1. TaNb3C2N2 (Pm): MACE-MPA-0 (machine-learned potential) heat of formation -0.6 eV/atom
2. HfZrTi2O8 (P-4m2, no. 115), (110)-plane biaxial strain: -0.8%: PET-OMAD-S (machine-learned potential) ΔE vs. the undeformed cell 0.998 meV atom⁻¹, mean biaxial stress (tension positive) -1.552 GPa
3. MgCo6Ge6 (P6/mmm), +3.6% uniaxial strain along [11-20]: DFT (PBEsol) DOS within ~0.4 eV of EF 0.630 states/eV per atom, ΔE vs. the undeformed cell 12.30 meV atom⁻¹, uniaxial stress (tension positive) 8.616 GPa
4. LiScO2 (P-6m2): DFT (PBE) computed electronic band gap 3.0 eV
5. LiCr3O8 (Pnnm, no. 58), FM ordering: r2SCAN meta-GGA computed electronic band gap 1.3 eV
6. Ge2InScTe5 (P3m1, no. 156): rev-vdW-DF2 density 5.967 g/cm3, mean NN distance 2.872 Å, lattice constant a 4.136 Å, cell length c 17.72 Å, mean distance between the scandium site and the 6 closest atoms 2.935 Å
7. HfWSiGe (Pmmm, no. 47): DFT (PBE) DOS within ~0.2 eV of EF 0.553 states/eV per atom, average electron speed at the Fermi level 5.409 10⁵ m/s
8. Cd2SeTe (P3m1, no. 156): AM05 average volume per atom 32 Å^3/atom